* rutile SnO2 (P42/mnm), Al on Sn's site next to Nb on Sn's site, charge +1, spin 1/2, about Cs symmetry, nucleus: Nb with 6 O at 1.89 to 2.08 Å, part of the defect, 4.69 Å from the atom with the most spin: r²SCAN on HSE06 geometries (remark: transition-metal guests' couplings missed their lab check; in a test radical the isotropic part was over 25% off the all-electron value) A_iso(⁹³Nb) -0.79 MHz, anisotropic hyperfine constant b of ⁹³Nb (A∥ = a + 2b) 0.14 MHz
* cubic Y2O3 (Ia-3), Si on Y's site next to Si on Y's site, charge +2, C1 symmetry, local vibrational mode: the 4th highest of 8: DFT-r2SCAN angle between ⟨100⟩ and the displacement of one of the two Si atoms in the defect 24 degrees
* zircon-type HfSiO4, B–La complex (B_Si–La_Hf), minimum-energy configuration at every charge state: DD-r²SCAN (remark: not checked against measurements) relaxation volume in charge state -1 with the Fermi level at the valence band maximum 11.0 Å³, relaxation volume at charge -1, Fermi level at the bottom of the conduction band 7.1 Å³
* CH4 adsorbed on Al-terminated Al3Ta(110) precovered with 8.6 CH3 per nm², 1.4 nm² cell: rev-vdW-DF2 (remark: this method missed its lab check on clean surfaces; the layer has a lower arrangement that the search missed) E_ads (negative if bound) -0.14 eV, weakening of adsorption relative to the clean surface (positive if weaker) 0.00 eV